- Rb2TaNbO6 (P4mm): DFT (r2SCAN) formation energy -2.77 eV/atom
- ScNi2As (P63/mmc): DFT (r2SCAN) formation energy -0.69 eV/atom